Relaxed structures from a DFT study of Al substituting for Ni at the coincidence interface of Si-terminated NiSi2(111) with N-terminated TiN(111)

They can include metastable forms and reference structures, such as a clean host or a free molecule. Learned potentials proposed many of the starting structures, and made any amorphous part.

A periodic cell (N48Ni36Si72Ti36), relaxed in r2SCAN with the first 45 atoms held:
192
Lattice="9.52 3.2978 0 -7.616 6.5957 0 -0.0159 -0.3525 24.9285" pbc="T T T"
Ti 0.306 1.656 19.233
Ti 2.287 3.661 19.218
Ti -0.454 4.377 19.205
Ti -3.348 4.911 19.335
Ti -6.318 5.461 19.349
Ti 3.211 0.944 19.36
Ti -2.504 2.222 19.355
Ti 8.033 2.756 19.421
Ti 5.094 3.204 19.421
Ti 4.212 5.913 19.357
Ti 1.45 6.527 19.365
Ti -1.447 7.036 19.392
N 1.895 2.041 20.399
N -0.888 2.814 20.391
N 1.159 4.834 20.39
N 4.813 1.485 20.456
N 6.697 3.858 20.46
N -1.688 5.34 20.525
N 0.177 7.631 20.457
N 0.099 0.089 20.561
N -3.789 3.319 20.61
N 3.753 4.257 20.557
N -4.71 5.871 20.609
N 3.059 7.093 20.62
Si -4.98 4.329 21.495
Si 1.004 1.163 21.707
Si -1.187 4.036 21.697
Si 2.369 4.491 21.696
Si 6.536 4.207 22.139
Si 0.58 7.601 22.135
Si -3.011 7.752 22.138
Ni -3.132 3.182 22.677
Ni -4.908 6.486 22.681
Ni 2.627 6.594 22.68
Ni 0.74 3.223 22.897
Ni 8.427 3.162 22.915
Ni 4.562 3.312 22.918
Ni -1.251 6.493 22.939
Si -1.142 2.089 23.432
Si 2.664 2.154 23.442
Si 0.696 5.419 23.445
Si 6.453 2.124 23.494
Si -3.08 5.336 23.52
Si 4.481 5.473 23.521
Si 2.723 8.744 23.526
Si -3.086 3.567 0.058
Si -4.926 6.848 0.061
Si 2.666 6.916 0.061
Si 0.761 3.574 0.181
Si 4.536 3.627 0.198
Si 8.424 3.584 0.195
Si -1.174 6.827 0.211
Ni 2.675 2.431 0.914
Ni -1.185 2.493 0.906
Ni 6.466 2.48 0.905
Ni 0.789 5.802 0.907
Ni -3.077 5.734 0.967
Ni 4.545 5.822 0.96
Ni 2.7 9.08 0.96
Si 0.745 1.392 1.672
Si -4.964 4.685 1.748
Si -1.135 4.681 1.668
Si 2.66 4.661 1.657
Si 6.452 4.687 1.675
Si -3.049 7.951 1.693
Si 0.77 7.986 1.676
Si -1.16 2.485 3.239
Si 2.667 2.462 3.249
Si 0.766 5.777 3.236
Si 6.467 2.478 3.252
Si -3.076 5.765 3.278
Si 4.568 5.806 3.268
Si 2.662 9.083 3.268
Ni 0.736 1.398 3.997
Ni -1.137 4.685 3.989
Ni 2.674 4.662 3.969
Ni 6.471 4.68 4.001
Ni -3.048 7.961 4.032
Ni 0.753 7.969 4
Ni -4.978 4.698 4.082
Si -3.043 3.579 4.775
Si 0.756 3.582 4.779
Si 4.589 3.586 4.787
Si 8.369 3.584 4.79
Si -5.001 6.913 4.839
Si -1.142 6.853 4.812
Si 2.646 6.857 4.798
Si 2.688 4.672 6.317
Si 0.741 7.936 6.347
Si -1.148 4.618 6.4
Si -5.012 4.725 6.396
Si 6.54 4.724 6.418
Si -3.065 7.984 6.373
Si 0.648 1.445 6.45
Ni -3.115 3.635 7.018
Ni 0.809 3.64 7.033
Ni 8.351 3.492 7.051
Ni 4.599 3.585 7.063
Ni 2.639 6.834 7.092
Ni -5.017 6.948 7.141
Ni -1.156 6.851 7.112
Si -3.096 5.828 7.835
Si 6.451 2.467 7.894
Si 2.679 2.57 7.939
Si 0.727 5.767 7.947
Si 4.56 5.761 7.871
Si 2.626 9.032 7.902
Ni -1.133 2.464 8.325
Si -3.02 3.668 9.275
Si 0.694 3.617 9.354
Si 8.317 3.551 9.392
Si 4.612 3.607 9.508
Si 2.551 6.735 9.51
Si -1.207 6.902 9.521
Si -5.126 7.1 9.551
Ni 6.477 2.454 10.146
Ni 4.645 5.787 10.142
Ni -3.168 5.95 10.075
Ni 0.46 1.538 10.206
Ni 2.682 2.739 10.226
Ni 0.568 5.715 10.227
Ni 2.536 8.928 10.182
Si -4.931 4.695 10.494
Si -1.423 2.637 10.73
Si 4.567 1.532 11.205
Si 0.524 7.81 11.249
Si -1.45 5.007 11.327
Si 6.487 4.294 11.414
Si 2.31 3.776 12.211
Si 0.414 1.59 12.329
Si -6.222 5.455 12.336
Si 4.299 6.026 12.288
N 4.766 1.564 12.995
N -1.769 5.334 13.039
N 0.203 7.669 13.02
N 6.691 3.843 13.122
N 3.772 4.45 13.073
N 3.075 7.135 13.108
N 0.238 -0.005 13.152
N 1.902 2.219 13.151
N -0.765 2.55 13.243
N 1.161 4.787 13.157
N -3.844 3.174 13.267
N -4.803 5.96 13.258
Ti -0.184 5.965 14.13
Ti -3.09 6.494 14.129
Ti 6.423 2.08 14.168
Ti -2.159 3.711 14.213
Ti 3.628 2.633 14.345
Ti -1.275 0.982 14.367
Ti 0.685 3.278 14.449
Ti 5.472 4.81 14.406
Ti 1.616 8.18 14.386
Ti 1.731 0.525 14.528
Ti -4.942 4.35 14.51
Ti 2.592 5.474 14.457
N -0.573 4.355 15.532
N -1.488 7.06 15.455
N 3.329 1.014 15.584
N 0.38 1.575 15.63
N -2.476 2.111 15.582
N 7.985 2.663 15.574
N 5.165 3.179 15.575
N 2.329 3.776 15.603
N -3.355 4.874 15.559
N 1.327 6.556 15.576
N -6.275 5.443 15.653
N 4.199 5.966 15.655
Ti -1.82 5.431 16.742
Ti 4.847 1.557 16.817
Ti 2.011 2.131 16.84
Ti -0.883 2.664 16.815
Ti -3.737 3.206 16.85
Ti 1.035 4.914 16.804
Ti -4.63 5.972 16.85
Ti 0.104 7.636 16.82
Ti 0.085 -0.076 16.866
Ti 6.722 3.752 16.851
Ti 3.897 4.334 16.859
Ti 2.945 7.107 16.88
N 0.712 3.238 17.989
N -2.139 3.81 18.035
N 1.662 0.47 18.061
N -1.248 1.038 18.077
N 6.433 2.12 18.135
N 3.611 2.621 18.078
N -4.984 4.332 18.104
N 5.47 4.853 18.112
N 2.642 5.425 18.061
N -0.206 6.021 18.055
N -3.048 6.522 18.09
N 1.653 8.194 18.112

A slab (N48Ni36Si72Ti36), relaxed in r2SCAN with the first 45 atoms held:
192
Lattice="9.52 3.2978 0 -7.616 6.5957 0 0 0 37.05" pbc="T T F"
Ti 0.306 1.656 12.431
Ti 2.288 3.661 12.417
Ti -0.454 4.377 12.404
Ti -3.348 4.911 12.533
Ti 3.202 8.759 12.548
Ti -2.504 2.222 12.554
Ti 5.094 3.204 12.62
Ti 4.212 5.913 12.556
Ti 1.45 6.527 12.563
Ti -1.447 7.036 12.591
Ti -4.406 7.54 12.559
Ti 0.417 9.351 12.62
N 1.895 2.041 13.598
N -0.888 2.814 13.59
N 1.159 4.834 13.589
N 6.697 3.858 13.659
N -1.688 5.34 13.724
N 0.177 7.631 13.655
N -2.803 8.081 13.655
N 0.099 0.089 13.759
N -3.789 3.319 13.809
N 3.753 4.257 13.755
N -4.71 5.871 13.808
N 3.059 7.093 13.819
Si -4.98 4.329 14.694
Si 1.004 1.163 14.906
Si -1.187 4.036 14.895
Si 2.369 4.491 14.895
Si 6.536 4.207 15.338
Si 0.58 7.601 15.334
Si -3.011 7.752 15.336
Ni -3.132 3.182 15.876
Ni -4.908 6.486 15.88
Ni 2.627 6.594 15.879
Ni 0.74 3.223 16.095
Ni 8.427 3.162 16.114
Ni 4.562 3.312 16.117
Ni -1.251 6.493 16.138
Si -1.142 2.089 16.631
Si 2.664 2.154 16.64
Si 0.696 5.419 16.644
Si -3.08 5.336 16.718
Si 4.481 5.473 16.72
Si -1.163 8.72 16.693
Si 2.723 8.744 16.725
N 1.996 2.124 6.501
N -0.874 2.677 6.5
N -3.729 3.229 6.519
N 6.744 3.775 6.528
N 3.9 4.328 6.516
N 1.041 4.886 6.5
N -1.82 5.434 6.512
N -4.672 5.974 6.518
N 2.943 7.082 6.52
N 0.085 7.636 6.527
N -2.762 8.175 6.526
N 1.985 9.821 6.516
Ti -1.184 1.029 7.331
Ti 3.578 2.681 7.33
Ti 0.72 3.23 7.298
Ti -2.135 3.782 7.318
Ti -4.992 4.329 7.335
Ti 5.485 4.878 7.342
Ti 2.626 5.426 7.323
Ti -0.233 5.98 7.326
Ti -3.09 6.533 7.337
Ti -5.947 7.078 7.322
Ti 1.67 8.173 7.343
Ti -1.184 8.726 7.362
N 0.392 1.575 8.839
N 2.318 3.772 8.839
N -0.547 4.34 8.835
N 5.162 3.219 8.886
N -3.403 4.881 8.879
N -6.265 5.429 8.883
N 7.048 5.429 8.867
N 4.211 5.973 8.883
N 1.366 6.543 8.866
N -1.489 7.083 8.881
N -4.349 7.61 8.865
N 0.394 9.285 8.886
Ti 1.992 2.112 9.978
Ti -0.881 2.685 9.974
Ti 3.898 4.327 10.013
Ti 1.054 4.89 9.973
Ti -1.818 5.434 9.998
Ti -4.674 5.966 10.036
Ti -7.534 6.525 10.014
Ti 5.785 6.53 10.035
Ti 2.951 7.086 10.043
Ti 6.732 3.783 10.067
Ti 0.102 7.642 10.061
Ti -2.767 8.16 10.06
N 0.719 3.228 11.178
N -2.138 3.797 11.239
N 2.64 5.42 11.249
N -5.958 7.066 11.249
N 3.586 2.629 11.268
N -4.992 4.328 11.297
N 8.289 4.347 11.269
N 5.463 4.866 11.301
N -0.192 6.013 11.258
N -3.069 6.52 11.29
N 1.669 8.198 11.301
N -1.183 8.73 11.346
Si -3.105 3.209 18.187
Si -4.941 6.486 18.189
Si 2.651 6.561 18.19
Si 0.741 3.217 18.309
Si 8.412 3.229 18.323
Si 4.516 3.269 18.324
Si -1.185 6.473 18.339
Ni -1.203 2.138 19.041
Ni 2.653 2.07 19.033
Ni 0.774 5.445 19.035
Ni -1.165 8.727 19.018
Ni -3.085 5.376 19.092
Ni 4.521 5.463 19.086
Ni 2.686 8.725 19.101
Si 0.728 1.038 19.813
Si -1.146 4.324 19.808
Si 2.64 4.298 19.787
Si 6.431 4.334 19.805
Si -3.061 7.597 19.806
Si 0.749 7.631 19.798
Si -4.972 4.325 19.868
Si -1.179 2.133 21.379
Si 2.649 2.095 21.368
Si -3.076 5.406 21.401
Si 0.753 5.418 21.363
Si 4.545 5.444 21.392
Si -1.167 8.729 21.363
Si 2.649 8.726 21.408
Ni -1.14 4.332 22.14
Ni 2.65 4.284 22.102
Ni 6.44 4.332 22.135
Ni -3.05 7.612 22.129
Ni 0.72 7.617 22.12
Ni 0.72 1.043 22.153
Ni -4.974 4.335 22.2
Si -3.042 3.225 22.933
Si 4.57 3.219 22.925
Si 8.338 3.231 22.913
Si 2.626 6.496 22.866
Si -4.988 6.559 22.935
Si 0.735 3.225 22.963
Si -1.169 6.5 22.958
Si 2.663 4.29 24.45
Si -4.974 4.353 24.499
Si 6.521 4.363 24.542
Si -3.059 7.628 24.473
Si 0.706 7.582 24.454
Si 0.644 1.088 24.587
Si -1.144 4.266 24.559
Ni 2.616 6.476 25.127
Ni 8.325 3.134 25.176
Ni 4.579 3.217 25.217
Ni -3.079 3.264 25.203
Ni -4.968 6.59 25.216
Ni 0.799 3.28 25.266
Ni -1.192 6.506 25.27
Si 4.545 5.435 25.924
Si 2.651 8.688 25.862
Si 2.663 2.164 26.079
Si -3.111 5.436 26.065
Si 0.72 5.444 26.063
Si -1.178 8.715 26.059
Ni -1.125 2.056 26.561
Si -3.034 3.223 27.517
Si 8.345 3.174 27.513
Si 2.575 6.464 27.497
Si 0.666 3.208 27.62
Si 4.513 3.262 27.579
Si -5.041 6.609 27.603
Si -1.22 6.582 27.64
Ni 2.663 8.589 28.047
Ni 4.525 5.5 28.124
Ni 2.67 2.222 28.407
Ni -3.136 5.441 28.354
Ni 0.67 5.445 28.376
Ni -1.205 8.79 28.373
Ni 0.502 1.066 28.581
Si -1.349 2.137 29.006
Si -3.099 7.641 29.102
Si 0.772 7.727 29.136
Si -1.239 4.495 29.176
Si 2.652 4.455 29.159
Si 4.498 7.637 29.237
Si 6.108 4.311 29.373
Si 2.582 9.07 30.27
Si 1.627 1.553 30.454
Si 4.348 5.487 30.543

A slab (AlN48Ni35Si72Ti36), relaxed in r2SCAN with the first 45 atoms held:
192
Lattice="9.52 3.2978 0 -7.616 6.5957 0 0 0 37.05" pbc="T T F"
Ti 0.306 1.656 12.431
Ti 2.287 3.661 12.417
Ti -0.454 4.377 12.404
Ti -3.348 4.911 12.533
Ti 3.202 8.759 12.548
Ti -2.504 2.222 12.554
Ti 5.094 3.204 12.62
Ti 4.212 5.913 12.556
Ti 1.45 6.527 12.563
Ti -1.447 7.036 12.591
Ti -4.405 7.54 12.559
Ti 0.417 9.352 12.62
N 1.895 2.041 13.598
N -0.888 2.814 13.59
N 1.159 4.834 13.589
N 6.697 3.858 13.659
N -1.688 5.34 13.724
N 0.177 7.631 13.656
N -2.803 8.081 13.655
N 0.099 0.089 13.759
N -3.789 3.319 13.809
N 3.753 4.257 13.755
N -4.71 5.871 13.808
N 3.059 7.093 13.819
Si -4.98 4.329 14.694
Si 1.004 1.163 14.906
Si -1.187 4.036 14.895
Si 2.369 4.491 14.895
Si 6.536 4.207 15.338
Si 0.58 7.601 15.334
Si -3.011 7.752 15.336
Ni -3.132 3.182 15.876
Ni -4.908 6.486 15.88
Ni 2.627 6.594 15.879
Ni 0.74 3.223 16.095
Ni 8.427 3.162 16.114
Ni 4.562 3.312 16.117
Ni -1.251 6.493 16.138
Si -1.142 2.089 16.631
Si 2.664 2.154 16.641
Si 0.696 5.419 16.644
Si -3.08 5.336 16.718
Si 4.481 5.473 16.72
Si -1.163 8.72 16.693
Si 2.723 8.744 16.725
N 1.996 2.124 6.501
N -0.874 2.677 6.5
N -3.728 3.229 6.519
N 6.744 3.775 6.528
N 3.9 4.328 6.516
N 1.041 4.886 6.5
N -1.82 5.434 6.512
N -4.672 5.974 6.518
N 2.944 7.082 6.52
N 0.085 7.636 6.527
N -2.762 8.175 6.526
N 1.986 9.821 6.516
Ti -1.184 1.029 7.331
Ti 3.579 2.681 7.33
Ti 0.721 3.23 7.298
Ti -2.134 3.782 7.318
Ti -4.991 4.33 7.335
Ti 5.485 4.878 7.342
Ti 2.627 5.426 7.322
Ti -0.233 5.98 7.326
Ti -3.09 6.533 7.337
Ti -5.947 7.078 7.322
Ti 1.67 8.173 7.342
Ti -1.183 8.726 7.362
N 0.393 1.575 8.839
N 2.318 3.772 8.839
N -0.547 4.34 8.835
N 5.162 3.218 8.886
N -3.403 4.881 8.879
N -6.265 5.43 8.883
N 7.048 5.429 8.867
N 4.211 5.973 8.883
N 1.366 6.543 8.866
N -1.489 7.083 8.881
N -4.349 7.61 8.866
N 0.394 9.285 8.886
Ti 1.992 2.112 9.978
Ti -0.881 2.685 9.974
Ti 3.898 4.327 10.013
Ti 1.054 4.89 9.973
Ti -1.818 5.434 9.998
Ti -4.673 5.966 10.036
Ti -7.534 6.525 10.014
Ti 5.786 6.53 10.035
Ti 2.952 7.086 10.043
Ti 6.732 3.783 10.067
Ti 0.102 7.642 10.061
Ti -2.767 8.159 10.06
N 0.719 3.228 11.178
N -2.138 3.797 11.239
N 2.64 5.42 11.249
N -5.958 7.066 11.249
N 3.586 2.629 11.268
N -4.992 4.328 11.297
N 8.289 4.347 11.269
N 5.463 4.866 11.301
N -0.192 6.013 11.258
N -3.068 6.52 11.29
N 1.669 8.198 11.3
N -1.183 8.73 11.346
Si -3.104 3.208 18.186
Si -4.943 6.488 18.19
Si 2.65 6.556 18.191
Si 0.743 3.215 18.31
Si 8.409 3.226 18.322
Si 4.517 3.267 18.324
Si -1.187 6.471 18.339
Ni -1.203 2.136 19.035
Ni 2.656 2.073 19.041
Ni 0.772 5.441 19.038
Ni -1.166 8.724 19.024
Ni -3.09 5.377 19.089
Ni 4.525 5.46 19.083
Ni 2.682 8.721 19.095
Si 0.729 1.035 19.803
Si -1.153 4.321 19.802
Si 2.643 4.302 19.789
Si 6.433 4.331 19.807
Si -3.06 7.595 19.81
Si 0.749 7.627 19.802
Si -4.975 4.322 19.861
Si -1.175 2.128 21.372
Si 2.654 2.099 21.375
Si -3.086 5.402 21.398
Si 0.747 5.411 21.368
Si 4.553 5.439 21.39
Si -1.164 8.722 21.371
Si 2.645 8.717 21.4
Ni 0.726 1.034 22.133
Ni -1.159 4.323 22.129
Ni 2.658 4.296 22.107
Ni 6.453 4.331 22.137
Ni -3.051 7.606 22.14
Ni 0.723 7.607 22.128
Ni -4.985 4.324 22.188
Si -3.058 3.224 22.936
Si 0.731 3.224 22.918
Si 4.579 3.221 22.916
Si 8.348 3.223 22.909
Si -4.99 6.542 22.923
Si 2.628 6.502 22.899
Si -1.168 6.486 22.962
Si -5.003 4.346 24.495
Si 2.675 4.306 24.451
Si -3.058 7.611 24.482
Si 0.705 7.574 24.469
Si 0.648 1.077 24.56
Si -1.172 4.245 24.558
Si 6.54 4.378 24.554
Ni 8.347 3.127 25.166
Ni 4.6 3.215 25.199
Ni -3.136 3.28 25.207
Ni 0.795 3.279 25.183
Ni 2.611 6.493 25.182
Ni -4.983 6.562 25.2
Ni -1.19 6.486 25.279
Si 2.655 2.147 25.983
Si 4.532 5.416 25.969
Si -1.148 8.704 26.05
Si 2.653 8.71 25.951
Si -3.112 5.434 26.075
Si 0.731 5.416 26.064
Ni -1.17 2.106 26.441
Si -3.02 3.18 27.53
Si 0.68 3.197 27.511
Si 4.554 3.216 27.544
Si 8.373 3.216 27.491
Si 2.62 6.513 27.543
Si -4.952 6.541 27.583
Si -1.169 6.541 27.659
Ni 2.628 2.16 28.213
Ni 4.538 5.433 28.207
Ni 2.668 8.71 28.166
Ni -1.152 8.744 28.342
Ni -3.082 5.391 28.372
Ni 0.743 5.397 28.356
Si -1.192 2.045 28.835
Si 0.807 7.636 29.139
Si 2.656 4.312 29.182
Si -1.165 4.436 29.159
Si 4.508 7.599 29.212
Si -3.084 7.661 29.163
Si 6.221 4.232 29.339
Al 0.942 0.913 29.551
Si 2.956 2.191 30.599
Si 4.424 5.31 30.603
Si 2.625 8.467 30.565

A slab (AlN48Ni35Si72Ti36), relaxed in r2SCAN with the first 45 atoms held:
192
Lattice="9.52 3.2978 0 -7.616 6.5957 0 0 0 37.05" pbc="T T F"
Ti 0.306 1.656 12.431
Ti 2.287 3.661 12.417
Ti -0.454 4.377 12.404
Ti -3.348 4.911 12.533
Ti 3.202 8.759 12.548
Ti -2.504 2.222 12.554
Ti 5.094 3.204 12.62
Ti 4.212 5.913 12.556
Ti 1.45 6.527 12.563
Ti -1.447 7.036 12.591
Ti -4.405 7.54 12.559
Ti 0.417 9.352 12.62
N 1.895 2.041 13.598
N -0.888 2.814 13.59
N 1.159 4.834 13.589
N 6.697 3.858 13.659
N -1.688 5.34 13.724
N 0.177 7.631 13.656
N -2.803 8.081 13.655
N 0.099 0.089 13.759
N -3.789 3.319 13.809
N 3.753 4.257 13.755
N -4.71 5.871 13.808
N 3.059 7.093 13.819
Si -4.98 4.329 14.694
Si 1.004 1.163 14.906
Si -1.187 4.036 14.895
Si 2.369 4.491 14.895
Si 6.536 4.207 15.338
Si 0.58 7.601 15.334
Si -3.011 7.752 15.336
Ni -3.132 3.182 15.876
Ni -4.908 6.486 15.88
Ni 2.627 6.594 15.879
Ni 0.74 3.223 16.095
Ni 8.427 3.162 16.114
Ni 4.562 3.312 16.117
Ni -1.251 6.493 16.138
Si -1.142 2.089 16.631
Si 2.664 2.154 16.641
Si 0.696 5.419 16.644
Si -3.08 5.336 16.718
Si 4.481 5.473 16.72
Si -1.163 8.72 16.693
Si 2.723 8.744 16.725
Al 1.353 6.545 5.543
N 1.055 4.979 6.43
N 2.854 7.058 6.444
N 1.991 2.143 6.488
N -0.868 2.695 6.487
N 6.752 3.765 6.511
N -4.689 5.968 6.502
N 5.775 6.528 6.502
N 0.152 7.579 6.453
N -2.752 8.171 6.51
N 3.878 4.348 6.557
N -1.799 5.444 6.553
N 1.98 9.799 6.557
Ti 0.722 3.245 7.278
Ti -2.154 3.773 7.345
Ti -5.941 7.101 7.349
Ti 4.518 7.626 7.311
Ti -1.183 8.726 7.337
Ti -1.185 1.054 7.354
Ti 3.588 2.669 7.354
Ti 5.502 4.871 7.363
Ti -3.115 6.532 7.357
Ti 2.695 5.372 7.539
Ti -0.326 5.958 7.537
Ti 1.682 8.268 7.552
N 0.393 1.591 8.806
N 5.171 3.21 8.848
N 2.304 3.777 8.805
N -0.541 4.34 8.806
N -3.418 4.877 8.841
N 7.048 5.431 8.827
N 4.203 5.983 8.844
N -1.484 7.085 8.847
N -4.351 7.612 8.826
N 3.253 8.722 8.85
N 1.365 6.546 8.896
N 0.393 9.277 8.85
Ti 1.999 2.138 9.987
Ti -0.877 2.697 9.985
Ti 1.05 4.896 10.033
Ti -1.855 5.424 10.034
Ti -4.685 5.966 10.04
Ti 5.763 6.515 10.038
Ti 6.742 3.777 10.07
Ti 3.918 4.31 10.051
Ti -7.528 6.557 10.052
Ti 2.944 7.092 10.091
Ti 0.109 7.643 10.112
Ti -2.76 8.15 10.064
N 0.717 3.224 11.183
N -2.146 3.795 11.242
N 3.59 2.622 11.27
N -4.988 4.332 11.3
N 8.284 4.351 11.271
N 5.47 4.866 11.304
N 2.647 5.416 11.26
N -0.199 6.014 11.271
N -3.077 6.521 11.292
N -5.955 7.071 11.252
N 1.67 8.207 11.312
N -1.187 8.733 11.348
Si -3.105 3.207 18.187
Si -4.943 6.487 18.188
Si 2.651 6.562 18.189
Si 0.744 3.215 18.308
Si 8.411 3.227 18.323
Si 4.515 3.269 18.325
Si -1.187 6.471 18.339
Ni -1.2 2.136 19.039
Ni 2.653 2.069 19.04
Ni 0.775 5.444 19.029
Ni -1.168 8.724 19.021
Ni -3.091 5.376 19.09
Ni 4.521 5.462 19.089
Ni 2.686 8.727 19.105
Si 0.728 1.038 19.822
Si -1.148 4.324 19.797
Si 2.639 4.298 19.788
Si 6.434 4.333 19.802
Si -3.062 7.594 19.81
Si 0.75 7.628 19.799
Si -4.974 4.324 19.873
Si -1.173 2.133 21.377
Si 2.651 2.092 21.375
Si -3.084 5.404 21.398
Si 0.754 5.417 21.355
Si 4.547 5.44 21.394
Si -1.164 8.726 21.366
Si 2.65 8.728 21.413
Ni -1.146 4.337 22.117
Ni 2.647 4.284 22.104
Ni 6.45 4.331 22.128
Ni -3.048 7.605 22.14
Ni 0.726 7.612 22.12
Ni 0.721 1.046 22.172
Ni -4.979 4.328 22.211
Si -3.036 3.224 22.923
Si 4.575 3.223 22.908
Si 8.341 3.223 22.92
Si 2.624 6.492 22.879
Si -4.987 6.553 22.938
Si 0.726 3.235 22.96
Si -1.161 6.497 22.957
Si -1.159 4.279 24.522
Si 2.663 4.29 24.45
Si -4.979 4.352 24.515
Si 6.539 4.366 24.541
Si -3.052 7.622 24.484
Si 0.718 7.569 24.456
Si 0.635 1.097 24.611
Ni 2.618 6.469 25.145
Ni 8.332 3.119 25.182
Ni 4.601 3.217 25.185
Ni -3.079 3.271 25.186
Ni -4.97 6.59 25.226
Ni 0.77 3.307 25.264
Ni -1.177 6.506 25.27
Si 4.558 5.433 25.909
Si 2.657 8.679 25.871
Si 2.659 2.18 25.996
Si -3.094 5.434 26.038
Si 0.71 5.441 26.145
Si -1.17 8.71 26.06
Ni -1.142 2.002 26.518
Si -2.976 3.196 27.515
Si 4.544 3.248 27.541
Si 8.4 3.157 27.529
Si 0.604 3.158 27.624
Si 2.459 6.336 27.582
Si -5.028 6.574 27.615
Si -1.102 6.543 27.66
Ni 4.577 5.484 28.108
Ni 2.678 8.488 28.061
Ni 2.638 2.288 28.264
Ni -3.059 5.42 28.307
Ni -1.199 8.752 28.381
Ni 0.64 0.947 28.735
Si -1.306 2 28.973
Si -1.068 4.391 28.965
Si 2.711 4.44 29.091
Si -3.121 7.633 29.118
Si 0.777 7.749 29.145
Si -4.949 4.302 29.228
Si 6.111 4.249 29.371
Si 2.328 1.147 30.282
Si 2.732 8.948 30.355
Si 4.389 5.455 30.534
